First-principles data

| Formula | Symmetry | Functional | Result | measured |
|---|---|---|---|---|
| AgCd2AlS4 (silver cadmium aluminum sulfide) | Pmn2_1, No. 31 | DFT-r2SCAN | density 4.35 g/cm3; formation energy with respect to competing phases -2 meV/atom; cohesion energy 3.42 eV atom⁻¹ | - |
| Pb3SnTe4 (lead tin telluride) | R-3m, No. 166 | r²SCAN+rVV10 | density 7.73 g/cm3; formation energy with respect to competing phases 3 meV/atom; cohesion energy 3.28 eV atom⁻¹ | - |
| BiMoO4 (bismuth molybdenum oxide) | Cmcm, No. 63 | vdW-DF3-opt2 | density 7.49 g/cm3; formation energy with respect to competing phases -1 meV/atom; electronic density of states at the Fermi level N(EF) 0.20 per eV per atom | - |
| Al3Si | Pm-3m | r²SCAN+rVV10 | density 2.97 g/cm3; formation energy with respect to competing phases 146 meV/atom; cohesion energy 3.87 eV atom⁻¹; electronic density of states at the Fermi level N(EF) 0.36 per eV per atom | - |
| Ca3SnSe4 (calcium tin selenide) | R-3m, No. 166 | r²SCAN+rVV10 | density 4.38 g/cm3; formation energy with respect to competing phases 36 meV/atom; cohesion energy 4.45 eV atom⁻¹ | - |
| intermetallic V2Cu | P2_1/m, No. 11 | OFR2 | density 7.35 g/cm3; electronic density of states at the Fermi level N(EF) 1.16 per eV per atom | - |
| Nb2Ru6B (niobium ruthenium boride) | Fm-3m, No. 225 | r²SCAN+rVV10 | density 10.89 g/cm3; formation energy with respect to competing phases 9 meV/atom; cohesion energy 6.99 eV atom⁻¹; electronic density of states at the Fermi level N(EF) 0.66 per eV per atom | - |
| NaGaW2O8 | P2/c | r²SCAN+U | density 7.04 g/cm3; formation energy with respect to competing phases -11 meV/atom | - |
| chalcopyrite BeSiAs2 | I-42d | DFT-r2SCAN | density 4.10 g/cm3; formation energy with respect to competing phases -118 meV/atom; cohesion energy 3.85 eV atom⁻¹ | - |
| ordered ZnSe0.75S0.25 | P-43m, No. 215 | r²SCAN+rVV10 | density 5.09 g/cm3; formation energy with respect to competing phases 7 meV/atom; cohesion energy 3.10 eV atom⁻¹ | - |
| Ca4MnO5 (calcium manganese oxide) | C2/m, No. 12 | DFT-r2SCAN | density 3.73 g/cm3; formation energy with respect to competing phases 29 meV/atom; cohesion energy 5.50 eV atom⁻¹ | - |
| ThNi2B2 (thorium nickel boride) | I4/mmm, No. 139 | DFT-r2SCAN | density 9.59 g/cm3; formation energy with respect to competing phases 128 meV/atom; cohesion energy 5.95 eV atom⁻¹; electronic density of states at the Fermi level N(EF) 0.70 per eV per atom | - |
| La3Cu2 | I4/mmm | DFT-r2SCAN | density 6.67 g/cm3; formation energy with respect to competing phases 43 meV/atom; cohesion energy 4.01 eV atom⁻¹; electronic density of states at the Fermi level N(EF) 0.89 per eV per atom | - |
| NiAs2O6 | P-31m | DFT-r2SCAN | density 5.79 g/cm3; formation energy with respect to competing phases -47 meV/atom; cohesion energy 4.36 eV atom⁻¹ | - |
| Zn2GeO4 (zinc orthogermanate) | Pnma, No. 62 | DFT-r2SCAN | density 4.82 g/cm3; formation energy with respect to competing phases 42 meV/atom; cohesion energy 4.28 eV atom⁻¹ | Zn2GeO4 (hexagonal, R-3): density = 4.82 g/cm³ |
| ordered Hg0.5Zn0.5S | P-4m2, No. 115 | r²SCAN+rVV10 | density 6.16 g/cm3; formation energy with respect to competing phases 37 meV/atom; cohesion energy 2.71 eV atom⁻¹ | - |
| MgSn2O3 (magnesium tin oxide) | Cmcm, No. 63 | DFT-r2SCAN | density 5.20 g/cm3; formation energy with respect to competing phases 122 meV/atom; cohesion energy 4.60 eV atom⁻¹ | - |
| TiOF | Pmmn | rev-vdW-DF2 | density 3.97 g/cm3; formation energy with respect to competing phases 88 meV/atom; electronic density of states at the Fermi level N(EF) 0.49 per eV per atom | TiOF (rutile, P42/mnm): density = 4.22 g/cm³ (X-ray density, X-ray cell) |
| ordered Cd0.5Zn0.5SiAs2 | I-4, No. 82 | r²SCAN+rVV10 | density 4.93 g/cm3; formation energy with respect to competing phases 11 meV/atom; cohesion energy 3.33 eV atom⁻¹ | - |
| TlUO3 (thallium uranium oxide) | Pm-3m, No. 221 | DFT-r2SCAN | density 10.04 g/cm3; formation energy with respect to competing phases -59 meV/atom; cohesion energy 5.98 eV atom⁻¹ | - |
| ordered PbZr0.5Ti0.5O3 | P4mm, No. 99 | r²SCAN+rVV10 | density 7.95 g/cm3; formation energy with respect to competing phases 18 meV/atom; cohesion energy 6.10 eV atom⁻¹ | - |
| HoMn2Si2 (holmium manganese silicide) | I4/mmm, No. 139 | DFT-r2SCAN | density 7.05 g/cm3; formation energy with respect to competing phases -56 meV/atom; electronic density of states at the Fermi level N(EF) 0.37 per eV per atom | - |
| La4Si2I3 | P-3m1, No. 164 | r²SCAN+rVV10 | density 5.19 g/cm3; formation energy with respect to competing phases 19 meV/atom; cohesion energy 4.73 eV atom⁻¹; electronic density of states at the Fermi level N(EF) 0.34 per eV per atom | - |
| Cu2SiTe2S | Cmc2_1, No. 36 | DFT-r2SCAN | density 5.37 g/cm3; formation energy with respect to competing phases 91 meV/atom; cohesion energy 3.51 eV atom⁻¹ | - |
| Bi2GeTe4 | R-3m, No. 166 | rev-vdW-DF2 | density 7.30 g/cm3; formation energy with respect to competing phases 4 meV/atom | density = 7.54 g/cm³ (hexagonal, experimental density) |
| Al4SiC4 | Pnma, No. 62 | r²SCAN+rVV10 | density 3.05 g/cm3; formation energy with respect to competing phases 33 meV/atom; cohesion energy 5.84 eV atom⁻¹ | Al4SiC4 (hexagonal, P63mc): density = 3.03 g/cm³ |
| 1T-zirconium disulphide | - | r²SCAN+rVV10 | density 3.76 g/cm3; formation energy with respect to competing phases -55 meV/atom; cohesion energy 5.84 eV atom⁻¹ | density = 3.87 g/cm³ (C6 (CdI2 type), 298 K), cohesive energy = 5.98 eV per atom (heats of formation) |
| SrAlRuO5 (strontium aluminum ruthenium oxide) | C2/c, No. 15 | DFT-r2SCAN | density 4.86 g/cm3; formation energy with respect to competing phases 32 meV/atom; cohesion energy 5.61 eV atom⁻¹ | - |
| intermetallic PrCu2Sn2 | P4/nmm, No. 129 | DFT-r2SCAN | density 7.96 g/cm3; formation energy with respect to competing phases -19 meV/atom; electronic density of states at the Fermi level N(EF) 0.33 per eV per atom | - |
| intermetallic Pd4Au | I4/m, No. 87 | DFT-r2SCAN | density 13.39 g/cm3; formation energy with respect to competing phases 4 meV/atom; cohesion energy 4.01 eV atom⁻¹; electronic density of states at the Fermi level N(EF) 1.21 per eV per atom | - |
| Er2NCl2 | P-3m1, No. 164 | rev-vdW-DF2 | density 7.08 g/cm3; formation energy with respect to competing phases -61 meV/atom; electronic density of states at the Fermi level N(EF) 0.23 per eV per atom | - |
| Sr2RhGe | R3m | optB86b-vdW | density 4.54 g/cm3; formation energy with respect to competing phases 55 meV/atom; electronic density of states at the Fermi level N(EF) 0.94 per eV per atom | - |